First-principles data

C24H27NO6 (No. 1)
functional: r²SCAN+rVV10
enthalpy of formation: -0.27 eV atom⁻¹

NiCu3 (No. 194)
functional: r2SCAN meta-GGA
enthalpy of formation: 0.04 eV atom⁻¹

Ti3Ta2Ge3 (P63/mcm)
functional: r2SCAN meta-GGA
enthalpy of formation: -0.58 eV atom⁻¹

CaHf4N6 (No. 63)
functional: r2SCAN meta-GGA
enthalpy of formation: -1.87 eV atom⁻¹

Mg4Ni7Ge6 (No. 229)
functional: r2SCAN meta-GGA
enthalpy of formation: -0.35 eV atom⁻¹

CsCrP2O7 (No. 14)
functional: r²SCAN+U
enthalpy of formation: -2.55 eV atom⁻¹

CaNd2S2F4 (I4/mmm)
functional: r2SCAN meta-GGA
enthalpy of formation: -3.66 eV atom⁻¹

Rb2BaAcF8 (No. 119)
functional: r2SCAN meta-GGA
enthalpy of formation: -3.49 eV atom⁻¹

LiZrP (No. 139)
functional: r2SCAN meta-GGA
enthalpy of formation: -1.12 eV atom⁻¹

TlEuW2O8 (No. 15)
functional: r2SCAN meta-GGA
enthalpy of formation: -2.44 eV atom⁻¹

CrNi8 (No. 139)
functional: r2SCAN meta-GGA
enthalpy of formation: 0.03 eV atom⁻¹

SrPd2Ga2 (No. 139)
functional: r2SCAN meta-GGA
enthalpy of formation: -0.68 eV atom⁻¹

K2PtP2 (No. 63)
functional: r²SCAN+rVV10
enthalpy of formation: -0.63 eV atom⁻¹

Pd8In2Ge (Immm)
functional: r2SCAN meta-GGA
enthalpy of formation: -0.46 eV atom⁻¹

Mn2Ti2O5Br2 (I4/mmm)
functional: r²SCAN+U+rVV10
enthalpy of formation: -2.44 eV atom⁻¹

CuPaSn2S5 (Cmc21)
functional: r²SCAN+rVV10
enthalpy of formation: -0.96 eV atom⁻¹